bilayer of BiTeBr (Te-Bi-Br from the bottom) on BiTeBr (Br-Bi-Te from the bottom) in AcB CaB stacking, stacking sequence read from the bottom up, capital letters denote anions / HSE06 on r2SCAN+rVV10 geometries (remark: not checked against measurements) / ⟨φ⟩_top − ⟨φ⟩_bottom (layer averages of the electrostatic potential at the atoms) -36.1 mV